DFT results

| Compound | Symmetry | Theory | Shear modulus [GPa] | Tensile modulus [GPa] |
|---|---|---|---|---|
| cubic NaBaScWO6 | F-43m | r2SCAN | 88 | 224 |
| monoclinic MgHf5N6 | C2/m | r2SCAN | 180 | 440 |
| triclinic Cu3Si4O10(OH)2 | P-1 | r2SCAN+U+rVV10 | 29 | 73 |
| rhombohedral LiCuF6 | R-3 | r2SCAN+rVV10 | 21 | 54 |
| hexagonal NaAu5 | P6/mmm | r2SCAN | 31 | 84 |
| orthorhombic Mo3Co2Si3 | Cmcm | r2SCAN | 109 | 285 |
| orthorhombic Pt3Zn7 | Imm2 | r2SCAN | 42 | 112 |
| monoclinic CaNi3Zn8 | C2 | r2SCAN | 39 | 103 |